First-principles data

| formula | space group | functional | average electron effective mass [m_e] |
|---|---|---|---|
| AgZn2InTe4 | I-42m, #121 | HSE06 with spin-orbit coupling where it matters, over all directions | 0.11 |
| MgAs2O6 | P-31m, #162 | r2SCAN, without spin-orbit coupling, over all directions | 0.40 |
| Hg3BeSe4 | I-42m | r2SCAN+rVV10, without spin-orbit coupling, over all directions | 0.05 |
| BaSn2P2 | R-3m, #166 | r2SCAN, without spin-orbit coupling | 0.32 |